Ta3Nb3C5N (C2) by PET-OMat-S (machine-learned potential) (remark: doubtful: the cell and its end members may not have kept one structure) => mixing energy relative to TaNbN2 and TaNbC2 in the C2 structure -24.24 meV per atom